At the PET-MAD-S 1.6 (machine-learned potential) level, the (11-20) surface of Au₃InSc₄ (space group #166) (4.8-Å-thick slab) shows an E_surf of 1.15 J/m².
At the GGA-PBEsol level, the (100) surface of LaPtPdAl2 (space group P4/nmm) (8.7 Å film) shows an E_surf of 1.37 J/m².
At the HSE12 level, the (10-10) surface of Mg3RhPt2In3 (space group P-62m) (6.7 Å film) (remark: doubtful: it includes the strain energy of another functional's geometry) shows an E_surf of 1.21 J/m².
According to r²SCAN, the (11-20) surface of BeS₂Se₂Zn₃ (space group #160) (9.5-Å-thick slab) has an E_surf of 0.47 J/m².
According to r²SCAN, the (10-10) surface of NbV5 (space group P-3m1) (14.8 Å film) has an E_surf of 2.78 J/m².
At the HSE03 level, the (100) surface of NbW₄ (space group #12) (19.4-Å-thick slab) (remark: doubtful: it includes the strain energy of another functional's geometry) shows an E_surf of 3.79 J/m².
At the HISS level, the (100) surface of KCO₂H (space group #63) (8.8-Å-thick slab) (remark: doubtful: it includes the strain energy of another functional's geometry) shows an E_surf of 0.28 J/m².
At the TPSS level, the (100) surface of cotunnite lead chloride (space group #62) (7.7-Å-thick slab) (remark: doubtful: it includes the strain energy of another functional's geometry) shows an E_surf of 0.10 J/m².
At the GGA-PBEsol level, the (010) surface of GaNiY (space group #62) (6.4-Å-thick slab) shows an E_surf of 1.60 J/m².
At the BLYP+D3(BJ) level, the (11-20) surface of AlGa₂InP₄ (space group #156) (9.8-Å-thick slab) (remark: doubtful: it includes the strain energy of another functional's geometry) shows an E_surf of 1.02 J/m².
According to r²SCAN, the (100) surface of Ir8Cu (space group I4/mmm) (12.1 Å film) has an E_surf of 3.09 J/m².
According to SevenNet-0 (machine-learned potential), the (010) surface of RuCo5Al6 (space group Cmmm) (12.1 Å film) has an E_surf of 2.15 J/m².
According to EAM (force field), the (001) surface of Co2Pd3Ni4 (space group C2/m) (22.0 Å film) has an E_surf of 1.75 J/m².
According to HISS, the (010) surface of CaCuBi (space group Pnma) (4.6 Å film) (remark: doubtful: it includes the strain energy of another functional's geometry) has an E_surf of 0.77 J/m².
According to PET-MAD-S 1.6 (machine-learned potential), the (001) surface of ScAu2Si (space group Cmcm) (10.4 Å film) has an E_surf of 1.62 J/m².
At the SOGGA level, the (001) surface of C₃Nb₂V₂ (space group #12) (10.0-Å-thick slab) (remark: doubtful: it includes the strain energy of another functional's geometry) shows an E_surf of 2.61 J/m².
According to MACE-MPA-0 (machine-learned potential), the (100) surface of HfO₆ScTa (space group #102) (9.6-Å-thick slab) has an E_surf of 1.06 J/m².
According to LDA, the (001) surface of BrHIn (space group #12) (17.9-Å-thick slab) (remark: doubtful: it includes the strain energy of another functional's geometry) has an E_surf of 0.15 J/m².
At the TM level, the (110) surface of AuIn₂Pd (space group #225) (9.4-Å-thick slab) (remark: doubtful: it includes the strain energy of another functional's geometry) shows an E_surf of 0.93 J/m².
According to HSE, the (001) surface of SrCa3Rh (space group P-1) (7.0 Å film) (remark: doubtful: it includes the strain energy of another functional's geometry) has an E_surf of 0.46 J/m².
According to r²SCAN, the (100) surface of Ni₂SiSr (space group #59) (7.9-Å-thick slab) has an E_surf of 1.37 J/m².
According to HSE, the (101) surface of B₂V₃ (space group #127) (9.2-Å-thick slab) (remark: doubtful: it includes the strain energy of another functional's geometry) has an E_surf of 4.26 J/m².
At the GGA-PBEsol level, the (101) surface of Al₄Ta₂Zr (space group #139) (4.2-Å-thick slab) shows an E_surf of 2.04 J/m².
At the r2SCAN+D3(BJ) level, the (110) surface of silver aluminate (AgAlO₂) (space group #122) (7.0-Å-thick slab) (remark: doubtful: it includes the strain energy of another functional's geometry) shows an E_surf of 1.73 J/m².
According to GGA-PBEsol, the (100) surface of Nb2WTiO8 (space group Cmmm) (10.2 Å film) has an E_surf of 0.95 J/m².
According to r²SCAN, the (110) surface of L10 HgPt (8.4-Å-thick slab) has an E_surf of 0.96 J/m².
At the GGA-PBEsol level, the (10-10) surface of NTi₃Zn (space group #194) (4.9-Å-thick slab) shows an E_surf of 2.14 J/m².
According to PET-OMAD-S (machine-learned potential), the (11-20) surface of Pb₄S₄SnTe (space group #160) (6.3-Å-thick slab) (remark: doubtful: the cells may differ in a second way, such as a distortion that only some of them made, so their differences needn't come from the stated change) has an E_surf of 0.53 J/m².
According to HSE, the (100) surface of Fe₃Ir₈ (space group #12) (8.1-Å-thick slab) (remark: doubtful: it includes the strain energy of another functional's geometry) has an E_surf of 3.19 J/m².
At the GGA-PBEsol level, the (001) surface of Cs3AuGe4 (space group Pmmn) (12.2 Å film) shows an E_surf of 0.44 J/m².
At the r2SCAN+D3(BJ)-ATM level, the (001) surface of strontium tellurate (SrTeO₄) (space group #60) (7.6-Å-thick slab) shows an E_surf of 1.02 J/m².
At the HSE level, the (100) surface of GeOSr₃ (space group #62) (14.2-Å-thick slab) shows an E_surf of 0.59 J/m².